Computed values

## gas-phase dissociative ionization e⁻ + Zr(OMe)3(OSiMe3) → Zr(OMe)2(OSiMe3)⁺ (rearranged) + OCH3 + 2 e⁻
r2SCAN-D4//ωB97X-D3(BJ) results
remark: not checked against measurements
thermochemical threshold energy at 0 K: 10.29 eV

## gas-phase ion-pair formation e⁻ + YCl$_{3}$(thf) → YCl$_{2}$(thf)⁺ + Cl⁻ + e⁻, thf: tetrahydrofuran
B2GP-PLYP-D3(BJ)//ωB97X-D3(BJ) results
remark: not checked against measurements
thermochemical threshold energy at 0 K: 7.42 eV

## gas-phase dissociative electron attachment e⁻ + BMe2(acac) → BMe2⁻ + acac, acac: acetylacetonato
ωB97M-V//ωB97X-D3(BJ) results
remark: not checked against measurements
thermochemical threshold energy at 0 K: 5.61 eV

## gas-phase dissociative ionization e⁻ + Ir(iPr-amd)(C2H4) → Ir(iPr-amd)⁺ + C2H4 + 2 e⁻, iPr-amd: N,N'-diisopropylacetamidinato
r2SCAN-D4//ωB97X-D3(BJ) results
remark: not checked against measurements
thermochemical threshold energy at 0 K: 8.40 eV